Calculated properties

formula & space group & method & result \\
\hline
hexagonal LaPt4Ni & P6/mmm & HSE06 & elastic constant C33 321.3 GPa; elastic constant C44 77.90 GPa; Poisson's ratio (Hill average) 0.320; longitudinal speed of sound in a polycrystal 4.337 km/s; transverse speed of sound in a polycrystal 2.230 km/s; elastic Debye temperature 285.7 K \\
CoNiW2P4 & P-3m1 & PBEsol & elastic constant C33 427.3 GPa; elastic constant C44 172.9 GPa; Poisson's ratio (Hill average) 0.259; longitudinal speed of sound in a polycrystal 6.464 km/s; transverse speed of sound in a polycrystal 3.686 km/s; elastic Debye temperature 518.5 K \\
hexagonal IrZnIn2 & P63/mmc & PBEsol & elastic constant C33 230.3 GPa; elastic constant C44 41.07 GPa; Poisson's ratio (Hill average) 0.348; longitudinal speed of sound in a polycrystal 4.099 km/s; transverse speed of sound in a polycrystal 1.978 km/s; elastic Debye temperature 251.9 K \\
MgHfO3 & R-3 & PBEsol & elastic constant C33 230.4 GPa; elastic constant C44 71.15 GPa; Poisson's ratio (Hill average) 0.286; longitudinal speed of sound in a polycrystal 5.952 km/s; transverse speed of sound in a polycrystal 3.258 km/s; elastic Debye temperature 480.1 K \\
rhombohedral Cs3Rb2AuBi2 & R-3m & PBEsol & elastic constant C33 33.11 GPa; elastic constant C44 3.48 GPa; Poisson's ratio (Hill average) 0.306; longitudinal speed of sound in a polycrystal 1.974 km/s; transverse speed of sound in a polycrystal 1.044 km/s; elastic Debye temperature 98.73 K \\
tetragonal CaPtGeSi2 & I4mm & PBEsol & elastic constant C33 175.8 GPa; elastic constant C44 44.66 GPa; Poisson's ratio (Hill average) 0.331; longitudinal speed of sound in a polycrystal 4.861 km/s; transverse speed of sound in a polycrystal 2.442 km/s; elastic Debye temperature 310.5 K \\
Nb3Ag2 & I4/mmm & PBEsol & elastic constant C33 233.4 GPa; elastic constant C44 65.69 GPa; Poisson's ratio (Hill average) 0.328; longitudinal speed of sound in a polycrystal 5.096 km/s; transverse speed of sound in a polycrystal 2.577 km/s; elastic Debye temperature 333.1 K \\
tetragonal RuPtNi2 & P4/mmm & PBEsol & elastic constant C33 353.1 GPa; elastic constant C44 160.6 GPa; Poisson's ratio (Hill average) 0.302; longitudinal speed of sound in a polycrystal 5.630 km/s; transverse speed of sound in a polycrystal 2.996 km/s; elastic Debye temperature 431.3 K \\
tetragonal YCo2Ga2 & I4/mmm & r2SCAN & elastic constant C33 181.8 GPa; elastic constant C44 53.34 GPa; Poisson's ratio (Hill average) 0.301; longitudinal speed of sound in a polycrystal 5.226 km/s; transverse speed of sound in a polycrystal 2.786 km/s; elastic Debye temperature 368.7 K \\
trigonal Bi5SbS4Te5 & P3m1 & rVV10 & elastic constant C33 42.91 GPa; elastic constant C44 23.37 GPa; Poisson's ratio (Hill average) 0.268 \\
trigonal La6RhCo2 & P-31m & PBEsol & elastic constant C33 34.40 GPa; elastic constant C44 7.72 GPa; Poisson's ratio (Hill average) 0.302; longitudinal speed of sound in a polycrystal 2.452 km/s; transverse speed of sound in a polycrystal 1.305 km/s; elastic Debye temperature 139.9 K \\
tetragonal HfTa5Mo4 & P4/mmm & PBEsol & elastic constant C33 311.9 GPa; elastic constant C44 57.23 GPa; Poisson's ratio (Hill average) 0.351; longitudinal speed of sound in a polycrystal 4.603 km/s; transverse speed of sound in a polycrystal 2.208 km/s; elastic Debye temperature 287.8 K \\